{"compound": "AlNbO4", "space_group": "P-4m2", "method": "HSEsol", "calculated minimum direct band gap [eV]": 3.543}
{"compound": "ScInN2", "space_group": "R-3m", "system": "-1% biaxial strain in the (0001) plane", "method": "PBE", "calculated minimum direct band gap [eV]": 2.301}
{"compound": "LuNbO4", "space_group": "P-4m2", "system": "on the lattice of ScNbO4", "method": "MS2", "calculated minimum direct band gap [eV]": 2.163}
{"compound": "MgCd2PAs", "space_group": "P3m1", "method": "HSE06", "remark": "doubtful: the step to a band edge, which was taken from another method's bands, may not hold here", "calculated minimum direct band gap [eV]": 0.976}
{"compound": "lonsdaleite Ge", "method": "HSE06", "calculated minimum direct band gap [eV]": 0.281}
{"compound": "theta-Al2O3", "method": "HSEsol", "calculated minimum direct band gap [eV]": 6.485, "measured": "Al2O3 (α, R-3c): band gap = 8.8 eV (direct)"}
{"compound": "Cd2SeTe", "space_group": "P3m1", "method": "HSEsol", "calculated minimum direct band gap [eV]": 0.861}
{"compound": "GeSb2Te4", "system": "ultrathin sheet", "method": "HSE06", "calculated minimum direct band gap [eV]": 0.739}